{"compound": "F_O in amorphous In-Ga oxide (In:Ga = 1:5)", "system": "O site, first coordination shell in the undefected structure: 3 Ga at 1.84, 1.90, 1.98 Å", "method": "r²SCAN", "remark": "a learned potential made the glass; not checked against measurements; one site in one model", "reaction energy of filling the O vacancy (negative if favourable) (from ½F2, charge +2 when empty and +1 when filled, Fermi level at the conduction band minimum) [eV]": -3.67}
{"compound": "rhombohedral Bi2Se3", "space_group": "R-3m", "system": "interstitial Mg", "method": "r²SCAN+rVV10 with HSE06 band edges", "remark": "a further charge may be stable; a lower state may be missing; this method missed its lab check", "highest stable charge [e]": 2, "lowest stable charge [e]": 0.00}